Computed values

Sr2La2MgTi3O12 [P1]; r2SCAN+SOC; r²SCAN energy gap with spin-orbit interaction 2.54 eV
monoclinic C6H14N4O2 [C2/c, monoclinic]; r2SCAN+SOC; r²SCAN energy gap with spin-orbit interaction 5.66 eV
C9H10ClNO3 [Cc]; r2SCAN+SOC; r²SCAN energy gap with spin-orbit interaction 4.18 eV
orthorhombic NaLa4AuO8 [Cmmm, orthorhombic]; r2SCAN+SOC; r²SCAN energy gap with spin-orbit interaction 2.44 eV
C15H15ClO6 [P21]; r2SCAN+SOC; r²SCAN energy gap with spin-orbit interaction 4.41 eV
tetragonal Cs8Ta6O19 [I4/m, tetragonal]; r2SCAN+SOC; r²SCAN energy gap with spin-orbit interaction 4.19 eV
Ca2WN3 [P-1]; r2SCAN+SOC; r²SCAN energy gap with spin-orbit interaction 1.17 eV
tetragonal LaTaN2S [P4mm, tetragonal]; r2SCAN+SOC; r²SCAN energy gap with spin-orbit interaction 1.04 eV